Task: estimate the r2SCAN result for an O atom (bonded to 3 Ga; 3.07 Å from the defect) at an O vacancy (charge +2; the missing O was bonded to 1 In and 2 Ga; nearest metals Ga at 2.1 Å, In at 2.1 Å, Ga at 2.6 Å, Ga at 3.0 Å and In at 3.5 Å) in amorphous oxide with a metal composition of In:Ga:Zn = 1:4:1 (remark: such values missed their lab check; a learned potential made the glass).
Answer: oxygen-17 quadrupolar coupling C_Q 6.73 MHz and asymmetry η_Q of the quadrupole coupling tensor 0.12

Task: estimate the r2SCAN result for an O atom (bonded to 4 In; 2.72 Å from the defect) at interstitial H (charge +1; as a hydroxyl; nearest metals In at 2.5 Å, In at 2.5 Å, Ga at 2.5 Å, Ga at 2.5 Å and In at 2.9 Å) in amorphous oxide with a metal composition of In:Ga:Zn = 2:1:1 (remark: such values missed their lab check; a learned potential made the glass).
Answer: oxygen-17 quadrupolar coupling C_Q 1.40 MHz and asymmetry η_Q of the quadrupole coupling tensor 0.80

Q: What does r2SCAN give for an O atom (bonded to 3 In and 1 Ga; 2.06 Å from the defect) at an O vacancy holding one H (charge -1; as H on metal; the missing O was bonded to 2 In and 2 Ga; nearest metals Ga at 1.9 Å, In at 2.1 Å, In at 2.2 Å, Ga at 2.3 Å and Ga at 3.6 Å) in a-In-Ga-O (cation ratio In:Ga = 1:1) (remark: such values missed their lab check; a learned potential made the glass; metals trap two of the electrons, and in HSE06 such forms are almost never as stable as charge +1; the sign means little, as η is near 1)?
A: The oxygen-17 quadrupolar coupling C_Q is -2.56 MHz and the asymmetry η_Q of the quadrupole coupling tensor is 0.96.

Q: What does LAK on r2SCAN geometries give for an O atom (bonded to 2 Ga and 1 Zn; to 2 Ga and 2 Zn without the defect; 2.64 Å from the defect) at an O vacancy (charge +2; the missing O was bonded to 2 Ga and 2 Zn; nearest metals Ga at 2.2 Å, Ga at 2.4 Å, Zn at 2.5 Å, Zn at 2.8 Å and Ga at 3.4 Å) in a-Ga-Zn-O (cation ratio Ga:Zn = 5:1) (remark: such values missed their lab check; a learned potential made the glass; the sign means little, as η is near 1)?
A: The oxygen-17 quadrupolar coupling C_Q is 3.85 MHz.

Q: What does HSE06 on r2SCAN geometries give for an O atom (bonded to 2 Ga and 1 Zn; 3.75 Å from the defect) at an O vacancy holding one H (charge +1; as H on metal; the missing O was bonded to 1 In, 1 Ga and 2 Zn; nearest metals Ga at 1.9 Å, Zn at 2.3 Å, In at 2.5 Å, Zn at 2.6 Å and Ga at 3.2 Å) in amorphous oxide with a metal composition of In:Ga:Zn = 3:2:1 (remark: such values missed their lab check; a learned potential made the glass; includes a lasting rearrangement of the glass)?
A: The oxygen-17 quadrupolar coupling C_Q is 5.63 MHz.

Q: What does HSE06 on r2SCAN geometries give for an O atom (bonded to 3 Ga; 3.13 Å from the defect) at an O vacancy (charge 0; the missing O was bonded to 1 In, 2 Ga and 1 Zn; nearest metals In at 1.6 Å, Ga at 1.7 Å, Ga at 2.3 Å, Zn at 2.8 Å and Ga at 3.4 Å) in amorphous In-Ga-Zn oxide (In:Ga:Zn = 2:3:1) (remark: such values missed their lab check; a learned potential made the glass)?
A: The oxygen-17 quadrupolar coupling C_Q is 6.50 MHz.

Q: What does HSE06 on r2SCAN geometries give for an O atom (bonded to 1 Ga and 3 Zn at 1.88 to 2.05 Å) in amorphous oxide with a metal composition of In:Ga:Zn = 1:1:4 (defect-free, melt-quenched sample 6) (remark: such values missed their lab check; a learned potential made the glass)?
A: The oxygen-17 quadrupolar coupling C_Q is 2.79 MHz.

Task: estimate the r2SCAN result for an O atom (bonded to 3 In and 1 Ga; 3.67 Å from the defect) at two interstitial H from a split H2 (charge 0; as one H on metal and a hydroxyl; the metals nearest to either H are In at 1.7 Å, Ga at 2.5 Å, In at 2.7 Å, In at 2.8 Å and In at 3.0 Å) in amorphous In-Ga oxide (In:Ga = 2:1) (remark: such values missed their lab check; a learned potential made the glass).
Answer: oxygen-17 quadrupolar coupling C_Q 2.03 MHz and asymmetry η_Q of the quadrupole coupling tensor 0.78

Task: estimate the r2SCAN result for an O atom (bonded to 4 Zn at 1.92 to 2.12 Å) in a-Ga-Zn-O (cation ratio Ga:Zn = 1:5) (defect-free, melt-quenched sample 5) (remark: such values missed their lab check; a learned potential made the glass).
Answer: oxygen-17 quadrupolar coupling C_Q -1.82 MHz and asymmetry η_Q of the quadrupole coupling tensor 0.56

Q: What does r2SCAN give for an O atom (bonded to 1 In and 2 Ga; 3.17 Å from the defect) at interstitial H (charge -1; as a hydroxyl; nearest metals Zn at 2.2 Å, Ga at 2.2 Å, In at 2.7 Å, Zn at 2.8 Å and Ga at 3.1 Å) in amorphous oxide with a metal composition of In:Ga:Zn = 1:2:1 (remark: such values missed their lab check; a learned potential made the glass; metals trap two of the electrons, and in HSE06 such forms are almost never as stable as charge +1)?
A: The oxygen-17 quadrupolar coupling C_Q is 5.91 MHz and the asymmetry η_Q of the quadrupole coupling tensor is 0.41.

Task: estimate the LAK on r2SCAN geometries result for an O atom (bonded to 1 In and 2 Ga; 3.31 Å from the defect) at interstitial H (charge +1; as a hydroxyl; nearest metals Ga at 2.5 Å, Ga at 2.6 Å, In at 2.8 Å, Ga at 2.8 Å and Ga at 2.8 Å) in a-In-Ga-O (cation ratio In:Ga = 1:5) (remark: such values missed their lab check; a learned potential made the glass; includes a lasting rearrangement of the glass).
Answer: oxygen-17 quadrupolar coupling C_Q 5.34 MHz

Task: estimate the HSE06 on r2SCAN geometries result for an O atom (bonded to 2 Ga and 2 Zn at 1.88 to 2.06 Å) in a-Ga-Zn-O (cation ratio Ga:Zn = 1:1) (defect-free, melt-quenched sample 3) (remark: such values missed their lab check; a learned potential made the glass; the sign means little, as η is near 1).
Answer: oxygen-17 quadrupolar coupling C_Q 3.21 MHz